Relaxed structures from a DFT study of the aqueous cleavage of the Ge-Si bond of Ge(SiH3)(OH)2-SiH3 (a cluster model of SiGe) by HF with HCl; 3 further explicit waters, its parts already together

They can include metastable forms and fragments. Learned potentials proposed many of the starting structures.

An intermediate (1 Cl, 1 F, 1 Ge, 16 H, 5 O and 2 Si atoms, singlet), relaxed in B3LYP-D4 in a continuum of water:
26
pbc="F F F"
O -2.018 0.026 -0.67
Ge -0.739 -0.385 0.57
O 0.649 -0.613 -1.227
Si 0.59 1.494 1.25
Si -0.374 -2.737 0.868
F -2.063 -0.186 1.976
Cl -1.54 -0.57 4.794
O 0.613 1.577 -2.803
O -1.798 2.481 -1.862
O 3.2 -1.165 -0.445
H -1.935 -0.537 -1.457
H 1.593 -0.797 -0.986
H 1.989 1.029 1.418
H 0.534 2.534 0.195
H 0.086 2.041 2.533
H -0.983 -3.187 2.143
H 1.085 -3.001 0.882
H -1.002 -3.447 -0.274
H 3.431 -0.507 0.232
H -1.778 -0.394 3.486
H 0.518 1.381 -3.747
H 0.658 0.174 -1.839
H -1.675 3.163 -1.186
H -1.944 1.642 -1.358
H 3.15 -2.003 0.043
H -0.248 1.987 -2.535

The products' complex (1 Cl, 1 F, 1 Ge, 16 H, 5 O and 2 Si atoms, singlet), relaxed in B3LYP-D4 in a continuum of water:
26
pbc="F F F"
O -1.119 1.82 0.715
Ge -1.098 0.138 0.153
O 0.648 -0.208 -0.386
Si -2.707 -0.49 -1.509
Si 0.192 -3.757 1.116
F -1.094 -0.855 1.624
Cl 0.991 2.428 2.837
O 1.315 1.307 -2.275
O -0.203 3.379 -1.453
O 2.307 0.016 1.47
H -0.439 2.018 1.426
H 1.368 -0.143 0.391
H -2.557 -1.949 -1.681
H -4.027 -0.102 -0.97
H -2.334 0.274 -2.718
H -0.894 -3.906 2.115
H 0.788 -5.092 0.851
H -0.356 -3.215 -0.149
H 1.943 0.774 2.004
H 1.245 -2.856 1.643
H 0.832 2.145 -2.034
H 0.968 0.4 -1.187
H 0.281 4.157 -1.135
H -0.561 2.951 -0.643
H 2.253 -0.763 2.047
H 2.259 1.528 -2.252

The reactants' complex (1 Cl, 1 F, 1 Ge, 16 H, 5 O and 2 Si atoms, singlet), relaxed in B3LYP-D4 in a continuum of water:
26
pbc="F F F"
O -1.032 -0.911 0.258
Ge 0.562 -0.443 -0.684
O -0.361 0.794 -1.712
Si 1.97 0.794 0.821
Si 1.092 -2.326 -2.079
F -0.009 4.756 -0.049
Cl 2.07 -2.579 1.156
O -0.892 -3.121 1.526
O -1.877 1.01 1.701
O -1.458 2.783 -0.357
H -1.384 -0.17 0.886
H -1.755 1.762 1.072
H 1.561 0.539 2.219
H 3.384 0.43 0.584
H 1.779 2.236 0.509
H 0.417 -3.536 -1.56
H 2.56 -2.491 -2.146
H 0.568 -2.014 -3.436
H -1.037 -1.809 0.763
H 0.141 1.07 -2.496
H -1.195 -3.873 0.993
H 0.101 -3.155 1.492
H -0.587 3.962 -0.185
H -1.283 1.192 2.447
H -1.043 2.074 -0.934
H -2.292 3.029 -0.79

An intermediate (1 Cl, 1 F, 1 Ge, 16 H, 5 O and 2 Si atoms, singlet), relaxed in B3LYP-D4 in a continuum of water:
26
pbc="F F F"
O 0.54 -0.46 -1.278
Ge -1.467 0.587 -0.561
O -0.721 0.183 1.129
Si -0.652 2.678 -1.405
Si -2.586 -1.323 -1.478
F 2.663 0.276 -0.062
Cl -3.397 1.518 0.398
O 2.651 -2.043 1.11
O -0.003 -2.218 1.465
O 1.351 1.48 1.735
H 0.683 -0.382 -2.233
H 0.994 -2.208 1.39
H -0.431 3.561 -0.235
H 0.601 2.497 -2.172
H -1.724 3.223 -2.271
H -1.699 -2.077 -2.392
H -3.773 -0.811 -2.202
H -3.002 -2.163 -0.33
H 1.389 -0.137 -0.842
H 0.101 0.77 1.403
H 3.156 -1.979 1.935
H 2.727 -1.145 0.681
H 1.954 1.091 1.024
H -0.199 -2.533 2.361
H -0.444 -0.812 1.275
H 1.289 2.43 1.552
